First-principles data

Q: What does DD-RSH-CAM with spin-orbit coupling give for Ba2YTaO6 (I4/m)?
A: The computed excess of the smallest direct bandgap over the fundamental bandgap at the DD-RSH-CAM level is 0.00 eV.

Task: estimate the DD-RSH-CAM with spin-orbit coupling result for TeO3 (Im-3).
Answer: computed excess of the smallest direct bandgap over the fundamental bandgap at the DD-RSH-CAM level 0.07 eV